Crystal, Symmetry, Theory, Result
orthorhombic CuSnF7, Imma, DFT-r2SCAN, maximum local moment m_max 1.19 Bohr magnetons; magnetisation μ_0M 0.00 T; energetic preference for ferromagnetism over the lowest-lying alternative ordering -69 meV per magnetic atom
trigonal MnZr2Cl6, P-3m1, r2SCAN+U, maximum local moment m_max 4.45 Bohr magnetons; magnetisation μ_0M 0.00 T; energetic preference for ferromagnetism over the lowest-lying alternative ordering -8.7 meV per magnetic atom
rhombohedral Mn2FeNbO6, R3, DFT-r2SCAN, maximum local moment m_max 4.05 Bohr magnetons; magnetisation μ_0M 0.00 T; energetic preference for ferromagnetism over the lowest-lying alternative ordering -151 meV per magnetic atom
FeCo3, Immm, DFT-r2SCAN, maximum local moment m_max 3.01 Bohr magnetons; magnetisation μ_0M 2.24 T; unsigned degree of spin polarisation at E_F 64 %; energetic preference for ferromagnetism over the lowest-lying alternative ordering 329 meV per magnetic atom
orthorhombic Fe2CrBr6, Pnnm, r2SCAN+U+rVV10, maximum local moment m_max 3.63 Bohr magnetons; magnetisation μ_0M 0.00 T; energetic preference for ferromagnetism over the lowest-lying alternative ordering -13 meV per magnetic atom
CuVO2, C2/c, r2SCAN+U, maximum local moment m_max 1.52 Bohr magnetons; magnetisation μ_0M 0.00 T; energetic preference for ferromagnetism over the lowest-lying alternative ordering -27 meV per magnetic atom
monoclinic NiTc2O5, Cc, r2SCAN+U, maximum local moment m_max 1.64 Bohr magnetons; magnetisation μ_0M 0.27 T
tetragonal NaAg2LuF8, I422, DFT-r2SCAN, maximum local moment m_max 0.58 Bohr magnetons; magnetisation μ_0M 0.00 T; energetic preference for ferromagnetism over the lowest-lying alternative ordering -6 meV per magnetic atom